At the HSE06-D3//r2SCAN+rVV10 level, BMe3 adsorbed on amorphous SiO2 with 4.1 OH per nm² (molecularly adsorbed at 0.69 per nm²) (remark: the same calculation in r2SCAN+rVV10 missed its lab check; one small patch, and a learned potential made the glass; the surface is metastable, as it has a lower form) shows an adsorbate binding energy E_b (more negative = stronger binding) of -0.63 eV.
According to r2SCAN+rVV10//rev-vdW-DF2, Cl_ad on the Si-terminated (112) facet of tetragonal MoSi2 (remark: the same calculation in rev-vdW-DF2 missed its lab check) has an adsorption energy ΔE_ads (exothermic negative) of -3.88 eV and an E_f (vs. HCl(g), H2(g)) of -1.61 eV.
At the rev-vdW-DF2 level, I adatom on a bare Cu(111) slab (at an adsorbate coverage of 1.14 per square nanometre) (remark: the same calculation in r2SCAN+rVV10 missed its lab check) shows an adsorbate binding energy E_b (more negative = stronger binding) of -2.85 eV and an adsorption energy referenced to half a gas-phase I2 molecule of -1.73 eV.
According to RPA@PBEsol//r2SCAN+rVV10, H2O adsorbed on hydroxylated anatase TiO2(001), with 4.7 terminal OH per nm² (coverage 0.78 per nm², intact) (remark: not checked against measurements; the real surface's reconstruction is left out) has an adsorbate binding energy E_b (more negative = stronger binding) of -0.54 eV.